Calculated properties

[r²SCAN] amorphous In-Zn-O with In:Zn = 2:1, In atom (bonded to 6 O; 3.79 Å from the defect) at an O vacancy holding one H (charge +1; as H on metal; the missing O was bonded to 4 In; nearest metals In at 1.9 Å, In at 2.1 Å, In at 2.4 Å, In at 2.6 Å and In at 3.3 Å) (remark: not checked against measurements; a learned potential made the glass; without the cell's charged background, about 0.2 eV higher per unit of positive charge; with the core hole its sign may differ): initial-state In 1s binding-energy shift (relative to its element's mean in the defect-free film) = 0.06 eV, initial-state In 1s binding-energy shift (relative to the same atom without the defect) = 0.04 eV
[r²SCAN] amorphous In-Ga oxide (In:Ga = 1:2), In atom (bonded to 5 O; 3.40 Å from the defect) at interstitial H (charge -1; as a hydroxyl; nearest metals Ga at 2.5 Å, Ga at 2.6 Å, In at 2.9 Å, In at 3.1 Å and Ga at 3.3 Å) (remark: not checked against measurements; a learned potential made the glass; it may ionize in a larger cell; metals trap two of the electrons, and in HSE06 such forms are almost never as stable as charge +1; without the cell's charged background, about 0.2 eV higher per unit of positive charge; with the core hole its sign may differ): initial-state In 1s binding-energy shift (relative to its element's mean in the defect-free film) = 0.07 eV, initial-state In 1s binding-energy shift (relative to the same atom without the defect) = 0.12 eV
[r²SCAN] amorphous In-Ga-Zn-O (In:Ga:Zn = 2:3:1), In atom (bonded to 6 O; 2.57 Å from the defect) at interstitial H (charge -1; as a hydroxyl; nearest metals Zn at 2.3 Å, Zn at 2.4 Å, In at 2.6 Å, Ga at 2.6 Å and Ga at 2.7 Å) (remark: not checked against measurements; a learned potential made the glass; metals trap two of the electrons, and in HSE06 such forms are almost never as stable as charge +1; includes a lasting rearrangement of the glass; without the cell's charged background, about 0.2 eV higher per unit of positive charge; with the core hole its sign may differ): initial-state In 1s binding-energy shift (relative to its element's mean in the defect-free film) = -0.06 eV, initial-state In 1s binding-energy shift (relative to the same atom without the defect) = 0.02 eV
[r²SCAN] amorphous In-Ga-Zn-O (In:Ga:Zn = 3:2:1), In atom (bonded to 5 O; 2.62 Å from the defect) at interstitial H (charge +1; as a hydroxyl; nearest metals Zn at 2.3 Å, In at 2.4 Å, In at 2.6 Å, In at 2.7 Å and In at 3.5 Å) (remark: not checked against measurements; a learned potential made the glass; without the cell's charged background, about 0.2 eV higher per unit of positive charge; with the core hole its sign may differ): initial-state In 1s binding-energy shift (relative to its element's mean in the defect-free film) = 0.31 eV, initial-state In 1s binding-energy shift (relative to the same atom without the defect) = 0.12 eV
[r²SCAN] amorphous In-Ga-O with In:Ga = 2:1, In atom (bonded to 6 O; 3.44 Å from the defect) at an O vacancy holding one H (charge +1; as H on metal; the missing O was bonded to 4 In; nearest metals In at 2.0 Å, In at 2.2 Å, In at 2.3 Å, In at 2.6 Å and In at 3.6 Å) (remark: not checked against measurements; a learned potential made the glass; without the cell's charged background, about 0.2 eV higher per unit of positive charge; with the core hole its sign may differ): initial-state In 1s binding-energy shift (relative to its element's mean in the defect-free film) = 0.05 eV, initial-state In 1s binding-energy shift (relative to the same atom without the defect) = 0.02 eV
[r²SCAN] amorphous In-Zn oxide (In:Zn = 5:1), In atom (with a share of the trapped electrons; neighbours O at 2.19, 2.21, 2.22, 2.49 and 2.55 Å; nearest metal In at 2.81 Å; 3.54 Å from the defect) at interstitial H (charge -1; as a hydroxyl; nearest metals Zn at 2.4 Å, In at 2.6 Å, In at 2.9 Å, In at 3.0 Å and In at 3.0 Å) (remark: not checked against measurements; a learned potential made the glass; the structure isn't a minimum in HSE06; it may ionize in a larger cell; metals trap two of the electrons, and in HSE06 such forms are almost never as stable as charge +1; includes a lasting rearrangement of the glass; without the cell's charged background, about 0.2 eV higher per unit of positive charge; with the core hole its sign may differ): initial-state In 1s binding-energy shift (relative to its element's mean in the defect-free film) = 0.35 eV, initial-state In 1s binding-energy shift (relative to the same atom without the defect) = -0.18 eV
[r²SCAN] amorphous In-Ga-Zn oxide (In:Ga:Zn = 3:1:1), In atom (bonded to 4 O; to 6 O without the defect; 2.21 Å from the defect) at an O vacancy (charge 0; the missing O was bonded to 2 In, 1 Ga and 1 Zn; nearest metals Ga at 1.4 Å, In at 2.0 Å, In at 2.2 Å, Zn at 2.6 Å and Ga at 3.2 Å) (remark: not checked against measurements; a learned potential made the glass; it may ionize in a larger cell; with the core hole its sign may differ): initial-state In 1s binding-energy shift (relative to its element's mean in the defect-free film) = 0.54 eV, initial-state In 1s binding-energy shift (relative to the same atom without the defect) = 0.20 eV
[r²SCAN] amorphous In-Ga-Zn-O (In:Ga:Zn = 1:3:6), In atom (bonded to 5 O and 1 H; to 5 O without the defect; 1.91 Å from the defect) at an O vacancy holding two H (charge 0; as two H on metals; the missing O was bonded to 1 Ga and 3 Zn; nearest metals Ga at 1.6 Å, Zn at 2.1 Å, Zn at 2.2 Å, Zn at 2.7 Å and Zn at 3.4 Å) (remark: not checked against measurements; a learned potential made the glass; with the core hole its sign may differ): initial-state In 1s binding-energy shift (relative to its element's mean in the defect-free film) = -0.38 eV, initial-state In 1s binding-energy shift (relative to the same atom without the defect) = -0.34 eV